First-principles data

PBE+D3 predicts that wulfenite (PbMoO₄) [I4₁/a] (remark: D3 may have made this false; of the electrons alone, at long wavelengths) has a refractive index of 2.29 and a birefringence of 0.0973. Measurements on it find a refractive index of 2.402 (wulfenite, tetragonal, at 671 nm) and a size of the birefringence of 0.122 (wulfenite, at 589 nm).